Computed values

MACE-MPA-0 (machine-learned potential) predicts that a neutral Cu vacancy in Y3CuO (Cmcm) (30-atom cell, from the pure elements) has an E$_f$ of 1.11 eV. PET-MAD-S 1.6 (machine-learned potential) predicts that a neutral missing Ag atom in AgPd$_4$ (R$\bar{3}$m, rhombohedral) (palladium-rich, 35 atoms/cell) has an E$_f$ of 1.09 eV. r²SCAN gives a neutral Ca-on-Zr antisite in CaCu$_2$Zr (P4/mmm, tetragonal) (32-atom cell, chemical potentials of the pure elements) an E$_f$ of 0.30 eV. TM gives a neutral N vacancy (site 1 of 2) in Ga4N3P (I-42m) (32-atom cell, from the pure elements) (remark: doubtful: the cell isn't fully relaxed) an E$_f$ of 2.82 eV. HSE06 predicts that a neutral Pt-on-Fe antisite (next to 12 Fe and 2 Pt) in Fe$_8$Pt (I4/mmm, tetragonal) (iron-rich, 27 atoms/cell) (remark: doubtful: it includes the strain energy of another functional's geometry) has an E$_f$ of 0.81 eV. rev-vdW-DF2 gives a neutral H interstitial in ordered Rb$_{0.8}$K$_{0.2}$I (Immm, orthorhombic) (30-atom cell, chemical potentials of the pure elements) (remark: doubtful: it includes the strain energy of another functional's geometry) an E$_f$ of 2.12 eV. PBEsol gives a neutral missing Ga atom (4-fold site) in Ba$_6$Ga$_5$O (R$\bar{3}$c, rhombohedral) (24-atom cell, chemical potentials of the pure elements) an E$_f$ of 1.82 eV. r2SCAN+D3(BJ)-ATM predicts that a neutral missing B atom (site 2 of 6) in B$_{20}$Na$_3$ (Cmmm, orthorhombic) (boron-rich, 46 atoms/cell) has an E$_f$ of 3.89 eV. PBEsol gives a neutral F interstitial in SrCaGa4O8 (Imm2) (28-atom cell, from the pure elements) an E$_f$ of -0.93 eV. PET-OMAD-S (machine-learned potential) predicts that a neutral missing C atom (site 2 of 3) in CHfNZr (P3m1, trigonal) (36-atom cell, chemical potentials of the pure elements) has an E$_f$ of 1.85 eV. PBEsol predicts that a neutral Y-on-Mg antisite in Mg3Y (Pm-3m) (32-atom cell, Y-rich) has an E$_f$ of 0.21 eV. r2SCAN+D3(BJ) gives a neutral S vacancy (site 3 of 6) in HfNbPtS6 (P3m1) (36-atom cell, from the pure elements) an E$_f$ of 2.38 eV. LDA gives a neutral H interstitial in La$_6$P$_2$Se$_3$Si (C2/m, monoclinic) (36-atom cell, chemical potentials of the pure elements) (remark: doubtful: it includes the strain energy of another functional's geometry) an E$_f$ of -0.38 eV. r2SCAN+SOC gives a neutral missing Ir atom in Cu$_3$Ir (P6$_3$/mmc, hexagonal) (copper-rich, 24 atoms/cell) an E$_f$ of 0.98 eV. rMS-RPBEl gives a neutral H interstitial in Pt$_3$Sn$_2$ (Cmcm, orthorhombic) (platinum-rich, 30 atoms/cell) (remark: doubtful: it includes the strain energy of another functional's geometry) an E$_f$ of 0.79 eV. PBEsol gives a neutral O interstitial in Ga$_2$RuV$_5$ (P$\bar{4}$m2, tetragonal) (32-atom cell, chemical potentials of the pure elements) an E$_f$ of -2.39 eV. LDA gives a neutral S-on-Se antisite (site 5 of 5) in ordered Sn$_{0.5}$Ge$_{0.5}$S$_{0.125}$Se$_{0.875}$ (Pm, monoclinic) (32-atom cell, chemical potentials of the pure elements) an E$_f$ of -0.25 eV. PBEsol gives a neutral missing Cs atom in Br$_2$Cs$_2$I$_4$Nb (I4/mmm, tetragonal) (36-atom cell, chemical potentials of the pure elements) an E$_f$ of 2.87 eV. N12 predicts that a neutral Ti-on-In antisite in MgTiPdIn (P4mm) (32-atom cell, from the pure elements) (remark: doubtful: it includes the strain energy of another functional's geometry) has an E$_f$ of 0.26 eV. r²SCAN predicts that a neutral Ti vacancy (site 3 of 3) in TiWCN (P3) (36-atom cell, from the pure elements) has an E$_f$ of 7.03 eV. SevenNet-0 (machine-learned potential) gives a neutral Mg-on-Ni antisite in Ga$_2$LaMgNi$_2$ (P$\bar{3}$m1, trigonal) (24-atom cell, chemical potentials of the pure elements) an E$_f$ of 0.96 eV. PBEsol gives a neutral missing N atom (site 2 of 6) in AlN$_3$ScY (P3m1, trigonal) (48-atom cell, chemical potentials of the pure elements) (remark: doubtful) an E$_f$ of 2.35 eV. HSE06 gives a neutral H interstitial in NbWTi2O8 (Cmm2) (24-atom cell, from the pure elements) (remark: doubtful: it includes the strain energy of another functional's geometry) an E$_f$ of 1.21 eV. PBEsol predicts that a neutral Hf interstitial in Hf2ZrGeO8 (I-42m) (24-atom cell, from the pure elements) has an E$_f$ of 3.21 eV.